Computed values

DFT-PBEsol gives KLi2Ag3O6 (C2/m) a calculated band gap of 0.5 eV.